r2SCAN ΔSCF on r2SCAN+rVV10 geometries predicts that a C atom (in C7H6O; bonded to H and 2 C; one of 5 alike) of reacted benzaldehyde (inserted into a surface Si-Si bond) on Si(100)-(2×1), with one Cl on each dimer atom (coverage 0.85 per nm²) (remark: its lab check passed, but had no case like this; other products may be lower) has a core-level C 1s binding energy (from the vacuum level of the adsorbate-free surface, calibrated to one measured line) of 289.41 eV.

HSE06 ΔSCF on r2SCAN+rVV10 geometries predicts that a C atom (bonded to 3 H and N; C-N 1.47 Å; one of 5 alike) of intact adsorbed ZrCp(NMe2)3 on amorphous InGaZnO4 bearing 6.9 OH groups per square nanometer (adsorbed at an areal density of 0.86/nm²) (remark: its lab check passed, but had no case like this; one small patch, and a learned potential made the glass; the surface is metastable, as it has a lower form; at best metastable, as a reacted form is lower) has a core-level C 1s binding energy (from the vacuum level of the adsorbate-free surface, calibrated to one measured line) of 290.50 eV.